Calculated properties

- CuAlCr₄Te₈ (space group F-43m, cubic): r2SCAN+rVV10 root-mean-square displacement of Cu along one axis at 0 K 0.050 Å, root-mean-square displacement of Al along one axis at 0 K 0.052 Å, root-mean-square displacement of Cr along one axis at 0 K 0.044 Å, root-mean-square displacement of Te along one axis at 0 K 0.037 Å
- YMnS₃ (space group Pnma, orthorhombic): r2SCAN root-mean-square displacement of Y along one axis at 0 K 0.042 Å, root-mean-square displacement of Mn along one axis at 0 K 0.047 Å, root-mean-square displacement of S along one axis at 0 K 0.052 Å
- Y2CBr2 (space group R-3m): r2SCAN+rVV10 root-mean-square displacement of Y along one axis at 0 K 0.037 Å, root-mean-square displacement of C along one axis at 0 K 0.061 Å, root-mean-square displacement of Br along one axis at 0 K 0.044 Å
- SrZnAs2O7 (space group P21/c): r2SCAN root-mean-square displacement of Sr along one axis at 0 K 0.043 Å, root-mean-square displacement of Zn along one axis at 0 K 0.043 Å, root-mean-square displacement of As along one axis at 0 K 0.036 Å, root-mean-square displacement of O along one axis at 0 K 0.060 Å
- BiCu₂O₂(PO₄) (space group Pnma, orthorhombic): r2SCAN root-mean-square displacement of Bi along one axis at 0 K 0.032 Å, root-mean-square displacement of Cu along one axis at 0 K 0.042 Å, root-mean-square displacement of P along one axis at 0 K 0.040 Å, root-mean-square displacement of O along one axis at 0 K 0.058 Å
- Ca₂BN₂F (space group Pnma, orthorhombic): r2SCAN root-mean-square displacement of Ca along one axis at 0 K 0.049 Å, root-mean-square displacement of B along one axis at 0 K 0.058 Å, root-mean-square displacement of N along one axis at 0 K 0.062 Å, root-mean-square displacement of F along one axis at 0 K 0.063 Å
- orthorhombic lutetium chromite: r2SCAN+U root-mean-square displacement of Lu along one axis at 0 K 0.030 Å, root-mean-square displacement of Cr along one axis at 0 K 0.034 Å, root-mean-square displacement of O along one axis at 0 K 0.052 Å
- YNbN₂ (space group P6₃/mmc, hexagonal): r2SCAN root-mean-square displacement of Y along one axis at 0 K 0.032 Å, root-mean-square displacement of Nb along one axis at 0 K 0.029 Å, root-mean-square displacement of N along one axis at 0 K 0.050 Å
- lutecium (space group P6₃/mmc, hexagonal): r2SCAN root-mean-square displacement of Lu along one axis at 0 K 0.035 Å
- FeSi-type PdGa: r2SCAN root-mean-square displacement of Pd along one axis at 0 K 0.037 Å, root-mean-square displacement of Ga along one axis at 0 K 0.043 Å
- Ba₃Ge₆O₁₂N₂ (space group P-3, trigonal): r2SCAN root-mean-square displacement of Ba along one axis at 0 K 0.041 Å, root-mean-square displacement of Ge along one axis at 0 K 0.037 Å, root-mean-square displacement of O along one axis at 0 K 0.062 Å, root-mean-square displacement of N along one axis at 0 K 0.055 Å
- KY₂CuS₄ (space group Cmcm, orthorhombic): r2SCAN root-mean-square displacement of K along one axis at 0 K 0.063 Å, root-mean-square displacement of Y along one axis at 0 K 0.040 Å, root-mean-square displacement of Cu along one axis at 0 K 0.050 Å, root-mean-square displacement of S along one axis at 0 K 0.052 Å
- cementite-type Cr₃C: r2SCAN root-mean-square displacement of Cr along one axis at 0 K 0.038 Å, root-mean-square displacement of C along one axis at 0 K 0.055 Å
- cobalt titanium trioxide (space group R-3, rhombohedral): r2SCAN+U root-mean-square displacement of Co along one axis at 0 K 0.040 Å, root-mean-square displacement of Ti along one axis at 0 K 0.039 Å, root-mean-square displacement of O along one axis at 0 K 0.053 Å
- AuCrSnSe₃ (space group Cmcm, orthorhombic): r2SCAN root-mean-square displacement of Au along one axis at 0 K 0.040 Å, root-mean-square displacement of Cr along one axis at 0 K 0.046 Å, root-mean-square displacement of Sn along one axis at 0 K 0.044 Å, root-mean-square displacement of Se along one axis at 0 K 0.043 Å
- calcium niobium gallium silicate (space group P321, trigonal): r2SCAN root-mean-square displacement of Ca along one axis at 0 K 0.056 Å, root-mean-square displacement of Ga along one axis at 0 K 0.039 Å, root-mean-square displacement of Nb along one axis at 0 K 0.034 Å, root-mean-square displacement of Si along one axis at 0 K 0.043 Å, root-mean-square displacement of O along one axis at 0 K 0.060 Å